First-principles data

1. rhombohedral Sc4PdNi2Cu (R-3m, #166), +0.5% biaxial strain in the (10-10) plane: optB86b-vdW electronic density of states near the Fermi level (within about 0.2 eV) 0.682 states/eV per atom
2. Zr2V3Cr (R-3m): r²SCAN unit cell dimension a 5.345 Å, unit cell dimension c 11.71 Å, ρ_calc 6.659 g/cm³, average nearest-neighbor distance 2.615 Å
3. SrMgZnGa2 (I-4m2): MACE-MPA-0 (machine-learned potential) stiffness matrix element C44 33.96 GPa, Poisson's ratio (Voigt–Reuss–Hill average) 0.247, polycrystalline P-wave velocity 4.080 km s⁻¹, S-wave velocity of the polycrystalline material 2.365 km s⁻¹, Debye temperature Θ_D from the average sound velocity 275.6 K
4. monoclinic Lu2BiAsO8 (C2, #5), +1.2% biaxial strain in the (001) plane: r²SCAN (remark: doubtful: the cells may differ in a second way, such as a distortion that only some of them made, so their differences needn't come from the stated change) computed minimum vertical band gap 1.895 eV